Calculated properties

PBEsol+D3 predicts that Ca$_{6}$OSSi$_{2}$ in C2/m has an average electron effective mass of 0.21 mₑ. rev-vdW-DF2 gives Ag$_{3}$K$_{3}$Sb$_{2}$ in R-3m (remark: doubtful) an average electron effective mass of 0.35 mₑ. LDA predicts that a sheet of SnZnSSe in R3m (2 layers) (remark: doubtful) has an average electron effective mass of 0.15 mₑ. r2SCAN gives CdMgO$_{3}$Zn in Cmc2$_{1}$ an average electron effective mass of 0.25 mₑ. HSE06+D3 predicts that an atomically thin sheet of S$_{3}$TeW$_{2}$ in P2/m (number of layers: 3) has an average electron effective mass of 0.52 mₑ. mBJ predicts that C$_{2}$MgN$_{4}$Zn in P2/m has an average electron effective mass of 0.69 mₑ. LAK gives O$_{5}$Sr$_{2}$W in C2 (remark: doubtful) an average electron effective mass of 2.88 mₑ. HSE06 gives Cd$_{2}$CuGaS$_{2}$Te$_{2}$ in C2 an average electron effective mass of 0.13 mₑ.